Simulation summary

Q: What does r2SCAN give for YPaS3 (space group Pnma)?
A: The Fermi-level density of states is 0.33 per eV per atom.

Task: estimate the r2SCAN+rVV10 result for tetragonal AgHg2InS4 (space group I-42m, No. 121).
Answer: DOS effective mass md* of the conduction band 0.054 m₀, conduction band effective density of states Nc at 300 K 3.1e+17 cm⁻³, CB1–CB2 separation 3.03 eV, effective mass of holes 0.67 m₀, hole DOS effective mass 0.84 m₀ and effective density of states for holes at T = 300 K 1.9e+19 cm⁻³

Task: estimate the r2SCAN+rVV10 result for monoclinic Rb2TlInBr4 (space group P2/m, No. 10).
Answer: DOS effective mass md* of the conduction band 0.46 m₀, conduction band effective density of states Nc at 300 K 7.8e+18 cm⁻³, CB1–CB2 separation 0.67 eV, effective mass of holes 4.8 m₀, hole DOS effective mass 9.0 m₀ and effective density of states for holes at T = 300 K 6.8e+20 cm⁻³

Task: estimate the r2SCAN result for monoclinic CaNi3As2 (space group C2/m, No. 12).
Answer: ωp 2.87 eV, root mean square (RMS) electron velocity on the Fermi surface 2.77 ×10⁵ m/s, λ × ρ0 18.0 ×10⁻¹⁶ Ω m², minimum plasma frequency 2.41 eV, largest principal plasma frequency 3.38 eV and best-axis ρλ 14.0 ×10⁻¹⁶ Ω m²

Q: What does r2SCAN give for Li2Sn(OH)6·2H2O (space group P21/c)?
A: The rate of change of the band gap with pressure is 79.1 meV/GPa, the theoretical dE_g/d ln V is -2.66 eV, the theoretical logarithmic volume derivative of the minimum direct bandgap is -2.44 eV and the K is 33.6 GPa.

Task: estimate the r2SCAN+rVV10 result for Sr2Pd2Sb (space group C2/c).
Answer: Pd 4d orbital occupancy per atom 9.6, band center ε_4d − EF of occupied Pd states -2.73 eV, Sb 5s orbital occupancy per atom 1.7, band center ε_5s − EF of occupied Sb states -9.56 eV, Sb 5p orbital occupancy per atom 4.2 and band center ε_5p − EF of occupied Sb states -2.83 eV

Task: estimate the r2SCAN result for rhombohedral Ti3Pd2In2 (space group R-3m, No. 166).
Answer: E_form -0.4 eV/atom

Task: estimate the r2SCAN+rVV10 result for orthorhombic Li2SrPaCl8 (space group Cmmm, No. 65).
Answer: electron effective mass along [001] 4.2 m₀, conduction-band effective mass along a 30 m₀ and electron effective mass along [010] 36 m₀

Q: What does r2SCAN give for hexagonal Mg14ZrBi (space group P-6m2, No. 187)?
A: The interband imaginary permittivity ε″ at 0.5 eV is 97, the interband imaginary permittivity ε″ at 0.75 eV is 92, the interband imaginary permittivity ε″ at 1 eV is 59, the interband imaginary permittivity ε″ at 1.25 eV is 50, the interband imaginary permittivity ε″ at 1.5 eV is 40 and the interband imaginary permittivity ε″ at 2 eV is 24.

Task: estimate the r2SCAN+rVV10 result for monoclinic Ba3In2Sb4 (space group C2/m, No. 12).
Answer: total solar absorptance of an opaque surface 59 %, visible light transmittance of a 10 nm film 27 %, bandwidth of hyperbolic dispersion 0.00 eV and average interband ε₂ between 800 and 2500 nm 4.2

Q: What does r2SCAN give for Sr2Cu2O5 (space group Ima2)?
A: The nearest-neighbour Cu–O distance is 1.82 angstrom and the nearest-neighbour Sr–O distance is 2.49 angstrom.

Q: What does r2SCAN give for tetragonal Mg4CuAu (space group I422, No. 97)?
A: The C11 is 85.4 GPa, the C12 is 72.3 GPa, the C13 is 37.1 GPa, the C33 is 126 GPa, the C44 is 31.1 GPa and the C66 is 38.3 GPa.